Computed values

the gas-phase dissociative ionization e⁻ + Al(MeCp)Me2 → Al(MeCp)Me⁺ + CH3 + 2 e⁻
functional: PBE0-D3(BJ)//ωB97X-D3(BJ)
remark: not checked against measurements
0 K thermochemical threshold energy: 8.11 eV

formation of the CBr3⁺/I⁻ ion pair in electron collisions with free CBr3I molecules
functional: CCSD(T)//ωB97X-D3(BJ)
remark: not checked against measurements
0 K thermochemical threshold energy: 6.54 eV

dissociative electron capture by gaseous Hf(NH2)3 to form the Hf(NH2)2⁻ anion and neutral NH2
functional: PBE0-D3(BJ)//ωB97X-D3(BJ)
remark: not checked against measurements
0 K thermochemical threshold energy: 4.18 eV

dissociative (e,2e) reaction of gas-phase SiF2Cl leading to neutral SiFCl and the F⁺ ion
functional: PBE0-D3(BJ)//ωB97X-D3(BJ)
remark: not checked against measurements
0 K thermochemical threshold energy: 22.02 eV

CFBr2⁻ formation by electron attachment to gas-phase CFBr3 with loss of a neutral bromine atom
functional: B2GP-PLYP-D3(BJ)//ωB97X-D3(BJ)
remark: not checked against measurements
0 K thermochemical threshold energy: 0.19 eV

the gas-phase ion-pair formation e⁻ + BMe2(OtBu) → BMe(OtBu)⁺ + CH3⁻ + e⁻
functional: r2SCAN-D4//ωB97X-D3(BJ)
remark: not checked against measurements
0 K thermochemical threshold energy: 9.40 eV

WOCl3⁺ + Cl + 2e⁻ channel in electron ionization of gaseous WOCl4
functional: PBE0-D3(BJ)//ωB97X-D3(BJ)
remark: not checked against measurements
0 K thermochemical threshold energy: 10.93 eV

the gas-phase ion-pair formation e⁻ + SiH2(NEt2) → SiH2⁻ + NEt2⁺ (rearranged) + e⁻
functional: r2SCAN-D4//ωB97X-D3(BJ)
remark: not checked against measurements
0 K thermochemical threshold energy: 6.92 eV

TaFCl3⁻ formation by electron attachment to gas-phase TaFCl4 with loss of a neutral chlorine atom
functional: B2GP-PLYP-D3(BJ)//ωB97X-D3(BJ)
remark: not checked against measurements
0 K thermochemical threshold energy: 2.07 eV

gas-phase dissociative electron attachment e⁻ + TiCp(NH2)2 → Ti(NH2)2 + Cp⁻
functional: ωB97M-V//ωB97X-D3(BJ)
remark: not checked against measurements
0 K thermochemical threshold energy: 2.43 eV

electron-impact ion-pair formation from gas-phase SnF4(NH3) producing SnF4⁻ and NH3⁺
functional: r2SCAN-D4//ωB97X-D3(BJ)
remark: not checked against measurements
0 K thermochemical threshold energy: 8.61 eV

SnI3⁺ + Cl + 2e⁻ channel in electron ionization of gaseous SnClI3
functional: ωB97M-V//ωB97X-D3(BJ)
remark: not checked against measurements
0 K thermochemical threshold energy: 11.15 eV